{"formula": "Pb₃Hf₂TiO₉", "sg": "P3m1", "xc": "MACE-MPA-0 (machine-learned potential)", "mean atomic volume [Å^3/atom]": 14}
{"formula": "InGaS₃", "sg": "Cmc2₁", "case": "ε_[100] = -1%, uniaxial", "xc": "r2SCAN+D3(BJ)-ATM", "mean atomic volume [Å^3/atom]": 22}
{"formula": "CdAt₃", "sg": "C2", "xc": "PET-MAD-S 1.6 (machine-learned potential)", "remark": "without LO-TO splitting", "maximum zone-center phonon frequency (no LO-TO splitting) [1/cm]": 131}
{"formula": "BaCu3O4", "sg": "Cmmm", "xc": "EV93", "computed band-gap energy [eV]": 0.0}
{"formula": "VCu₃", "sg": "Pm-3m", "xc": "r²SCAN", "remark": "without LO-TO splitting", "maximum zone-center phonon frequency (no LO-TO splitting) [1/cm]": 262}
{"formula": "NaMgBN2", "sg": "I-4m2", "case": "-2.25% uniaxial strain along [001], other dimensions held", "xc": "MVS", "computed band-gap energy [eV]": 2.6}
{"formula": "Na₂SeI₄", "sg": "I4/mmm", "xc": "r²SCAN", "hole eff. mass (directional harmonic avg.) [m_e]": 1.565}
{"formula": "Zn2OS", "sg": "I-42d", "xc": "rMS-RPBEl", "hole eff. mass (directional harmonic avg.) [m_e]": 0.473}
{"formula": "Ba₂CaO₃", "sg": "C2/c", "case": "shear strain of +2.4% between the [001] and [010] directions", "xc": "DD-r2SCANH", "computed direct band gap [eV]": 5.707}
{"formula": "LaPd₂Ag₃", "sg": "P6/mmm", "xc": "BLYP", "mean density of states in a window of roughly ±0.2 eV centred on E_F [states/eV per atom]": 0.358}
{"formula": "PtAg3", "sg": "Pm-3m", "xc": "r²SCAN", "mass density [g/cm³]": 12.95, "average distance from each atom to its closest neighbor [Å]": 2.865, "lattice parameter a [Å]": 4.052, "mean distance between the platinum site and the 12 closest atoms [Å]": 2.865}
{"formula": "HfGaGe", "sg": "Imma", "xc": "r²SCAN", "mean atomic volume [Å^3/atom]": 18}
{"formula": "AsSeCl", "sg": "P3m1", "xc": "RPA@r2SCAN", "formation enthalpy [eV/atom]": -0.4}
{"formula": "Cd₅Se₃Te₂", "sg": "R3m", "case": "ε_[0001] = -1.5%, uniaxial", "xc": "r²SCAN", "lowest zone-center optical phonon frequency (negative if imaginary) [1/cm]": 21.04}
{"formula": "PtRhB2", "sg": "I-4m2", "xc": "PBEsol+DMFT", "highest long-lived on-site d-electron moment in the paramagnetic (PM) phase [μ_B]": 0.086, "max. instantaneous d moment [μ_B]": 1.252, "effective mass enhancement": 1.088}
{"formula": "InGa₂AlSb₂As₂", "sg": "Cm", "xc": "r²SCAN", "lowest zone-center optical phonon frequency (negative if imaginary) [1/cm]": 48.42}
{"formula": "SrCaWMoO₈", "sg": "I-4", "xc": "HSE", "lowest zone-center optical phonon frequency (negative if imaginary) [1/cm]": 88.42}
{"formula": "Cd₅OSe₄", "sg": "I-4m2", "xc": "optB86b-vdW", "remark": "doubtful: it includes the strain energy of another functional's geometry", "formation enthalpy [eV/atom]": -0.6}
{"formula": "TaRhRu₂", "sg": "I-4m2", "xc": "GGA-PBEsol", "elastic stiffness c13 [GPa]": 232.8, "elastic stiffness c33 [GPa]": 436.8, "elastic stiffness c44 [GPa]": 198.0, "Drude ħω_p (rms average over x, y and z) [eV]": 5.891, "unscreened plasma energy in the basal plane [eV]": 5.980, "c-axis unscreened plasma energy [eV]": 5.707}
{"formula": "HgGaAlTe₂Se₂", "sg": "C2", "xc": "rMS-RPBEl", "hole eff. mass (directional harmonic avg.) [m_e]": 0.327, "energy of mixing ΔE_mix (reference states: HgGaAlTe₄ and HgGaAlSe₄, both in space group I-4) [meV atom⁻¹]": 6.403}
{"formula": "BaB2SnO6", "sg": "R-3", "case": "-1.5% biaxial strain in the (0001) plane", "experiment": "unstrained BaB2SnO6 (R-3): static permittivity = 8.5 (ceramic, commercial LTCC product)", "xc": "GGA-PBEsol", "static dielectric constant κ": 11}
{"formula": "HfSnGe2O8", "sg": "C2/m", "xc": "HSE", "computed direct band gap [eV]": 3.728}
{"formula": "AgCuAl₂S₂Te₂", "sg": "C2", "xc": "optPBE-vdW", "m_e* [m_e]": 0.17}
{"formula": "Cd₃Zn₄Se₇", "sg": "R3m", "case": "ε_biax = +1% in the (0001) plane", "xc": "TM", "computed direct band gap [eV]": 0.913}